At the r²SCAN + SOC level, trigonal Ag1 Cl6 Hf1 K1 (P-31c) shows a SOC-induced valence-band spin splitting of 0.00 meV, a spin-splitting parameter α of the valence band of 0.00 eV Å, a spin splitting ΔCB of 0.00 meV and a linear spin-splitting coefficient of the conduction band of 0.00 eV Å.
According to r²SCAN + SOC, orthorhombic C2H3Cl3GaN (Pnma) has a SOC-induced valence-band spin splitting of 0.00 meV, a spin-splitting parameter α of the valence band of 0.00 eV Å, a spin splitting ΔCB of 0.00 meV and a linear spin-splitting coefficient of the conduction band of 0.00 eV Å.
According to r²SCAN + SOC, RbNaHfF6 (P-31c) has a SOC-induced valence-band spin splitting of 0.00 meV, a spin-splitting parameter α of the valence band of 0.00 eV Å, a spin splitting ΔCB of 0.00 meV and a linear spin-splitting coefficient of the conduction band of 0.00 eV Å.
According to r²SCAN + SOC, rhombohedral Al1 O13 Pb4 Sb3 (R3m) has a SOC-induced valence-band spin splitting of 2 meV and a spin splitting ΔCB of 0.00 meV.
According to r²SCAN + SOC, monoclinic Ga1 La1 Te2 (P21/m) has a SOC-induced valence-band spin splitting of 0.00 meV, a spin-splitting parameter α of the valence band of 0.00 eV Å, a spin splitting ΔCB of 0.00 meV and a linear spin-splitting coefficient of the conduction band of 0.00 eV Å.
At the r²SCAN + SOC level, C8H5Cl2NO2S4 (P-1) shows a SOC-induced valence-band spin splitting of 0.00 meV, a spin-splitting parameter α of the valence band of 0.00 eV Å, a spin splitting ΔCB of 0.00 meV and a linear spin-splitting coefficient of the conduction band of 0.00 eV Å.
According to r²SCAN + SOC, triclinic C9H8N2O6 (P-1) has a SOC-induced valence-band spin splitting of 0.00 meV, a spin-splitting parameter α of the valence band of 0.00 eV Å, a spin splitting ΔCB of 0.00 meV and a linear spin-splitting coefficient of the conduction band of 0.00 eV Å.
At the r²SCAN + SOC level, W7MoSe16 (P-6m2) shows a SOC-induced valence-band spin splitting of 0.00 meV and a spin splitting ΔCB of 16 meV.
According to r²SCAN + SOC, monoclinic I1 Ir1 Se1 (C2/m) has a SOC-induced valence-band spin splitting of 0.00 meV, a spin-splitting parameter α of the valence band of 0.00 eV Å, a spin splitting ΔCB of 0.00 meV and a linear spin-splitting coefficient of the conduction band of 0.00 eV Å.
At the r²SCAN + SOC level, monoclinic Br3 La1 N1 Y1 (C2/m) shows a SOC-induced valence-band spin splitting of 0.00 meV, a spin-splitting parameter α of the valence band of 0.00 eV Å, a spin splitting ΔCB of 0.00 meV and a linear spin-splitting coefficient of the conduction band of 0.00 eV Å.
At the r²SCAN + SOC level, monoclinic F4 H2 K2 Si1 (C2/m) shows a SOC-induced valence-band spin splitting of 0.00 meV, a spin-splitting parameter α of the valence band of 0.00 eV Å, a spin splitting ΔCB of 0.00 meV and a linear spin-splitting coefficient of the conduction band of 0.00 eV Å.
At the r²SCAN + SOC level, monoclinic C16H18BrNO4 (P21) shows a SOC-induced valence-band spin splitting of 0.00 meV and a spin splitting ΔCB of 0.00 meV.
According to r²SCAN + SOC, triclinic C12H20N6O2 (P-1) has a SOC-induced valence-band spin splitting of 0.00 meV, a spin-splitting parameter α of the valence band of 0.00 eV Å, a spin splitting ΔCB of 0.00 meV and a linear spin-splitting coefficient of the conduction band of 0.00 eV Å.
At the r²SCAN + SOC level, RbGa3(SeO3)2F6 (P63mc) shows a SOC-induced valence-band spin splitting of 0.00 meV, a spin splitting ΔCB of 11 meV and a linear spin-splitting coefficient of the conduction band of 0.14 eV Å.
At the r²SCAN + SOC level, orthorhombic Ag5 F2 O4 V1 (Amm2) shows a SOC-induced valence-band spin splitting of 16 meV, a spin-splitting parameter α of the valence band of 0.22 eV Å, a spin splitting ΔCB of 0.00 meV and a linear spin-splitting coefficient of the conduction band of 0.05 eV Å.
At the r²SCAN + SOC level, orthorhombic Br1 Hg2 P1 (Pmma) shows a SOC-induced valence-band spin splitting of 0.00 meV, a spin-splitting parameter α of the valence band of 0.00 eV Å, a spin splitting ΔCB of 0.00 meV and a linear spin-splitting coefficient of the conduction band of 0.00 eV Å.